NaCl-type HgSe by HSE06 -> mean density of states in a window of roughly ±0.4 eV centred on E<sub>F</sub> 0.411 states/eV per atom, highest Γ-point phonon frequency of the simulation cell 153.9 cm⁻¹